rhombohedral TmMo6Se8 (R-3) / r2SCAN meta-GGA / Tm 5d contribution to N(EF) in states per eV per Tm atom: 0.19 / Mo 4d contribution to N(EF) in states per eV per Mo atom: 0.81 / Se 4p contribution to N(EF) in states per eV per Se atom: 0.26
cubic Sc3PdN (Pm-3m) / r2SCAN meta-GGA / Sc 3d contribution to N(EF) in states per eV per Sc atom: 0.89 / Pd 4d contribution to N(EF) in states per eV per Pd atom: 0.26 / N 2p contribution to N(EF) in states per eV per N atom: 0.032
Ta2Co12P7 (P-6) / r2SCAN meta-GGA / Ta 5d contribution to N(EF) in states per eV per Ta atom: 0.69 / Co 3d contribution to N(EF) in states per eV per Co atom: 0.37 / P 3p contribution to N(EF) in states per eV per P atom: 0.11
Y3S4 (C2/m) / r2SCAN meta-GGA / Y 4d contribution to N(EF) in states per eV per Y atom: 0.51 / S 3p contribution to N(EF) in states per eV per S atom: 0.044
Sr2Pt4CuAl3 (P-4m2) / r2SCAN meta-GGA / Sr 4d contribution to N(EF) in states per eV per Sr atom: 0.33 / Pt 5d contribution to N(EF) in states per eV per Pt atom: 0.26 / Cu 3d contribution to N(EF) in states per eV per Cu atom: 0.12 / Al 3p contribution to N(EF) in states per eV per Al atom: 0.45
MgHf2Rh4Sn (R-3m) / r2SCAN meta-GGA / Hf 5d contribution to N(EF) in states per eV per Hf atom: 0.44 / Rh 4d contribution to N(EF) in states per eV per Rh atom: 0.75 / Sn 5s contribution to N(EF) in states per eV per Sn atom: 0.017 / Sn 5p contribution to N(EF) in states per eV per Sn atom: 0.53
hexagonal HfRhAl (P-62m) / r2SCAN meta-GGA / Hf 5d contribution to N(EF) in states per eV per Hf atom: 0.54 / Rh 4d contribution to N(EF) in states per eV per Rh atom: 0.40 / Al 3p contribution to N(EF) in states per eV per Al atom: 0.47
monoclinic YPd4Sn (C2/m) / r2SCAN meta-GGA / Y 4d contribution to N(EF) in states per eV per Y atom: 0.38 / Pd 4d contribution to N(EF) in states per eV per Pd atom: 0.19 / Sn 5s contribution to N(EF) in states per eV per Sn atom: 0.091 / Sn 5p contribution to N(EF) in states per eV per Sn atom: 0.52
orthorhombic Mg2Ga6Ge (Immm) / r2SCAN meta-GGA / Ga 4s contribution to N(EF) in states per eV per Ga atom: 0.11 / Ga 4p contribution to N(EF) in states per eV per Ga atom: 0.26 / Ge 4s contribution to N(EF) in states per eV per Ge atom: 0.067 / Ge 4p contribution to N(EF) in states per eV per Ge atom: 0.33
orthorhombic La2IrAgGe4 (Amm2) / r2SCAN meta-GGA / La 5d contribution to N(EF) in states per eV per La atom: 0.36 / La 4f contribution to N(EF) in states per eV per La atom: 0.076 / Ir 5d contribution to N(EF) in states per eV per Ir atom: 0.35 / Ag 4d contribution to N(EF) in states per eV per Ag atom: 0.070 / Ge 4s contribution to N(EF) in states per eV per Ge atom: 0.034 / Ge 4p contribution to N(EF) in states per eV per Ge atom: 0.23
triclinic Pd6Pt2Ge (P-1) / r2SCAN meta-GGA / Pd 4d contribution to N(EF) in states per eV per Pd atom: 1.11 / Pt 5d contribution to N(EF) in states per eV per Pt atom: 1.36 / Ge 4s contribution to N(EF) in states per eV per Ge atom: 0.17 / Ge 4p contribution to N(EF) in states per eV per Ge atom: 0.18
orthorhombic Sr3Pd2Ga (Pnma) / r2SCAN meta-GGA / Sr 4d contribution to N(EF) in states per eV per Sr atom: 0.54 / Pd 4d contribution to N(EF) in states per eV per Pd atom: 0.15 / Ga 4s contribution to N(EF) in states per eV per Ga atom: 0.050 / Ga 4p contribution to N(EF) in states per eV per Ga atom: 1.02